tetragonal MgC₂(001) in I4/mmm, 16.9 Å film
functional: PBEsol
γ_surf: 1.08 J/m²

trigonal Al₃PAs₂(112̄0) in P3m1, 9.9 Å film
functional: PET-OMAD-S+D3(BJ) (machine-learned potential)
γ_surf: 1.12 J/m²

CdZn2S2Se in Imm2, (100) surface, 6.0 Å film
functional: PBE
γ_surf: 0.37 J/m²

triclinic BaFe₂P₂O₈(100) in P1̄, 8.1 Å film
functional: PBE
γ_surf: 0.39 J/m²

trigonal PtSeTe(112̄0) in P3m1, 9.8 Å film
functional: PBE
remark: doubtful: it includes the strain energy of another functional's geometry
γ_surf: 0.83 J/m²

rutile RuO₂(001), 6.2 Å film
functional: PBE+D2
remark: doubtful: it includes the strain energy of another functional's geometry
γ_surf: 2.16 J/m²

cubic CsO₄Cl(001) in F4̄3m, 12.1 Å film
functional: PBEsol
γ_surf: 0.09 J/m²

trigonal CrMoCN(112̄0) in P3m1, 4.2 Å film
functional: PBE
remark: doubtful
γ_surf: 2.52 J/m²

tetragonal In₂GaP₃(100) in I4̄m2, 10.1 Å film
functional: PBEsol+D3(BJ)
remark: doubtful: it includes the strain energy of another functional's geometry
γ_surf: 1.03 J/m²

rock-salt YBi in Fm-3m, (001) surface, 18.7 Å film
functional: r2SCAN
remark: doubtful: it includes the strain energy of another functional's geometry
γ_surf: 0.51 J/m²

SrBiO2Cl in Cmcm, (100) surface, 11.4 Å film
functional: r2SCAN
γ_surf: 0.97 J/m²

LiH in Fm-3m, (110) surface, 7.0 Å film
functional: MACE-MPA-0 (machine-learned potential)
γ_surf: 0.93 J/m²

tetragonal VTiTaC₃(110) in I4mm, 6.5 Å film
functional: PBE
remark: doubtful: it includes the strain energy of another functional's geometry
γ_surf: 1.41 J/m²

hexagonal FeCo₃(112̄0) in P6̄m2, 4.9 Å film
functional: EAM (force field)
γ_surf: 2.16 J/m²

orthorhombic TiSiO₄(100) in Cmmm, 12.6 Å film
functional: PBE
γ_surf: 0.54 J/m²

monoclinic PtNiCu₂(010) in C2/m, 7.9 Å film
functional: EAM (force field)
γ_surf: 2.36 J/m²

CoFe in P-6m2, (11-20) surface, 4.9 Å film
functional: MACE-MPA-0 (machine-learned potential)
γ_surf: 2.27 J/m²

TaNbCTe in Imm2, (100) surface, 8.0 Å film
functional: PBE
γ_surf: 0.95 J/m²

monoclinic Li₂ZnGeO₄(010) in C2/m, 4.4 Å film
functional: PBE+D3
remark: doubtful: it includes the strain energy of another functional's geometry
γ_surf: 1.80 J/m²

orthorhombic TaW₂CN₂(010) in Amm2, 17.6 Å film
functional: PBE
γ_surf: 2.38 J/m²

hexagonal Gd2O3 in P-3m1, (0001) surface, 17.9 Å film
functional: rigid-ion Morse (force field)
γ_surf: 0.55 J/m²

Ru2CoNi3Al6 in Cmmm, (010) surface, 12.5 Å film
functional: PBEsol
remark: doubtful: it includes the strain energy of another functional's geometry
γ_surf: 2.23 J/m²

AlSb in F-43m, (110) surface, 10.9 Å film
functional: LAK
γ_surf: 0.67 J/m²

GaAl2P3 in I-4m2, (100) surface, 5.8 Å film
functional: PBE+D3
remark: doubtful: it includes the strain energy of another functional's geometry
γ_surf: 1.13 J/m²